DD-RSH-CAM gives the C_Mg defect in tetragonal ordered Mg0.5Zn0.5Se [P-4m2, No. 115] (atomically ordered alloy) a double donor level (2+/+) above Ev of 1.53 eV, a double donor level (2+/+) below Ec of 2.22 eV, a transition level (+/-) above Ev of 2.27 eV, a transition level (+/-) below Ec of 1.48 eV, a double acceptor level (-/2-) above Ev of 3.02 eV and a double acceptor level (-/2-) below Ec of 0.73 eV.
r2SCAN+rVV10 predicts that the band of the symmetric N-H stretch of weakly hydrogen-bonded NH2 bonded to Si (one mode per cell) at the reacting site before the step N-H* + B2H6 → N-B2H5* + H2 on β-Si3N4(0001) surface terminated with 6.0 NH2 and 6.0 NH per nm² (computational cell 1.5 nm² in area) has a ⟨d⟩ of the stretching bonds of 1.011 Å, an interatomic force constant along the bond axis, from the Cartesian Hessian of 41.9 eV/Å² and a length of the H···N hydrogen bond of 2.24 Å.
ωB97X-D3(BJ) gives the transition state of the gas-phase protolysis ReCl5 + N2H4 → Re(NH2NH)Cl4 + HCl (triplet path) a magnitude of the imaginary wavenumber of 1140 1/cm, a q_Hirshfeld (first reactant fragment) of -0.45 e and a sum of atomic spin populations over the first reactant of 2.02.
HSE06 on r2SCAN geometries predicts that an O atom (bonded to 1 Ga and 2 Zn; 3.92 Å from the defect) at an O vacancy (charge 0; the missing O was bonded to 1 Ga and 3 Zn; nearest metals Zn at 1.6 Å, Zn at 1.7 Å, Ga at 1.8 Å, Zn at 2.3 Å and Zn at 3.5 Å) in amorphous Ga-Zn oxide (Ga:Zn = 1:2) (remark: such values missed their lab check; a learned potential made the glass) has a C_Q(¹⁷O) of 4.83 MHz.
LC-ωPBE-D3(BJ)/SMD//B3LYP-D4 predicts that Si–N bond cleavage in water of the SiRN model cluster Si(SiH3)3–NHSiH3 by OH⁻ (1 M etchant, 3 more waters treated explicitly, associative channel) (remark: this method missed its lab check) has a Gibbs free energy of the reactant complex relative to the separated reactants at 25 °C of 31.4 kJ mol⁻¹, a Gibbs free energy of the first transition state (Si-O bond formation) relative to the separated reactants at 25 °C of 47.5 kJ mol⁻¹, a Gibbs energy of the addition intermediate at 25 °C measured from the isolated reactants of 31.5 kJ mol⁻¹, a ΔG_TS2 (Si-N breaking + H transfer, T = 25 °C, relative to the free reactants) of 65.3 kJ mol⁻¹ and a product-complex free energy at 25 °C, referenced to the free reactants of -16.8 kJ mol⁻¹.
harmonic transition-state theory on RPBE//rev-vdW-DF2 gives cleavage of chlorine from surface-bound AlCl2F, with AlClF and Cl both staying adsorbed, on Ni2Al3(10-11) terminated by aluminum a log10 of the rate constant of the forward reaction in s⁻¹ at 200 °C of 8.3, a log10 of the rate constant of the forward reaction in s⁻¹ at 300 °C of 9.1, a log10 of the rate constant of the forward reaction in s⁻¹ at 400 °C of 9.7, a log10 of the reverse rate constant in s⁻¹ at 300 °C, per site at unit coverages of 9.0 and a log10 of the reaction probability per incident gas molecule at 300 °C of 0.0.
PBEsol predicts that Ta self-diffusion along the Σ3 (112)[1-10] symmetric tilt grain boundary in bcc Ta (remark: the same calculation in r2SCAN missed its lab check) has a diffusion barrier of the Ta vacancy along [1-10] of 0.73 eV, a diffusion barrier of the Ta vacancy along [11-1] of 0.40 eV, a self-interstitial migration barrier along [1-10] (Ta) of 1.21 eV and a self-interstitial migration barrier along [11-1] (Ta) of 0.00 eV.
transition-state theory on r2SCAN+rVV10 gives the reaction Si-CH3 + H2S → Si-SH + CH4 of one molecule with one Si-CH3 bond in organosilica glass (SiCOH) with equimolar CH3 and Si (model composition Si22C22O33H66) (for one 1.84 Å Si–C bond selected for low transition-state energy, attacked Si coordinated by 3 O and 1 C, leaving C by 3 H and 1 Si, at 111°, 111° and 112° to the breaking bond) (remark: not checked against measurements; the glass is a bond-switching model; no tunnelling or back reaction) a log10 of the attempt frequency in s⁻¹ at 900 °C, including the zero-point energy factor of 11.5.